Computed values

## (110) bcc In surface, 16.2 Å thin film
PBE results
avg. NN distance rNN: 3.267 angstrom
distance between the top and bottom atomic planes of the slab: 13.45 angstrom
minimum interatomic distance: 3.257 angstrom

## (11-20) ordered Zn0.5Hg0.5S0.5Te0.5 surface (No. 160), 8.6 Å thin film
PBE results
avg. NN distance rNN: 2.441 angstrom
distance between the top and bottom atomic planes of the slab: 7.067 angstrom
minimum interatomic distance: 2.279 angstrom

## (11-20) 2H-AlP surface, 9.7 Å thin film
r2SCAN results
avg. NN distance rNN: 2.330 angstrom
distance between the top and bottom atomic planes of the slab: 8.015 angstrom
minimum interatomic distance: 2.288 angstrom

## CuInAl (Fmmm), (110) surface, 8.8 Å film
PBEsol results
avg. NN distance rNN: 2.521 angstrom
distance between the top and bottom atomic planes of the slab: 8.094 angstrom
minimum interatomic distance: 2.457 angstrom

## (100) Zn2BVAs4 surface (No. 82), 13.4 Å thin film
PBEsol results
avg. NN distance rNN: 2.214 angstrom
distance between the top and bottom atomic planes of the slab: 12.99 angstrom
minimum interatomic distance: 2.060 angstrom

## (100) CuCoGe2 surface (No. 31), 3.5 Å thin film
PBEsol results
avg. NN distance rNN: 2.345 angstrom
distance between the top and bottom atomic planes of the slab: 2.539 angstrom
minimum interatomic distance: 2.345 angstrom

## MnOF (Pnma), sheet, 1 layer
rev-vdW-DF2 results
avg. NN distance rNN: 1.897 angstrom
height difference Δz between the highest and lowest atoms: 4.301 angstrom
a-axis lattice constant: 3.178 angstrom
unit cell dimension b: 3.735 angstrom

## (100) TaAlO4 surface (No. 12), 11.6 Å thin film
PBEsol results
avg. NN distance rNN: 1.865 angstrom
distance between the top and bottom atomic planes of the slab: 10.21 angstrom
minimum interatomic distance: 1.801 angstrom

## (11-20) SnZnTe3 surface (No. 160), 8.4 Å thin film
PBEsol results
avg. NN distance rNN: 2.749 angstrom
distance between the top and bottom atomic planes of the slab: 6.956 angstrom
minimum interatomic distance: 2.643 angstrom

## Pt2GeSi, (010) film, about 12 Å thick (on the ordered crystal's own axes), with Pb for the outermost Ge
PBEsol results
avg. NN distance rNN: 2.432 angstrom
height difference Δz between the highest and lowest atoms: 11.35 angstrom
distance from a substituted site to the nearest host atom in the film: 2.823 angstrom

## (100) PdPtGe2 surface (No. 31), 3.7 Å thin film
PBE results
avg. NN distance rNN: 2.549 angstrom
distance between the top and bottom atomic planes of the slab: 2.795 angstrom
minimum interatomic distance: 2.549 angstrom

## (11-20) AlMoTiC surface (No. 164), 7.6 Å thin film
PBEsol results
avg. NN distance rNN: 2.202 angstrom
distance between the top and bottom atomic planes of the slab: 6.229 angstrom
minimum interatomic distance: 1.997 angstrom

## (0001) omega-phase Ti surface, 3.7 Å thin film
PBEsol results
avg. NN distance rNN: 2.575 angstrom
distance between the top and bottom atomic planes of the slab: 2.543 angstrom
minimum interatomic distance: 2.543 angstrom

## (100) InBAlAs3 surface (No. 44), 7.6 Å thin film
PBEsol results
avg. NN distance rNN: 2.304 angstrom
distance between the top and bottom atomic planes of the slab: 6.387 angstrom
minimum interatomic distance: 2.038 angstrom

## (11-20) CrMo3N4 surface (No. 187), 5.6 Å thin film
PBEsol results
remark: doubtful
avg. NN distance rNN: 2.007 angstrom
distance between the top and bottom atomic planes of the slab: 4.121 angstrom
minimum interatomic distance: 1.911 angstrom

## (11-20) ordered Cd0.5Hg0.5BeS2 surface (No. 156), 9.3 Å thin film
PBEsol results
avg. NN distance rNN: 2.214 angstrom
distance between the top and bottom atomic planes of the slab: 8.598 angstrom
minimum interatomic distance: 1.993 angstrom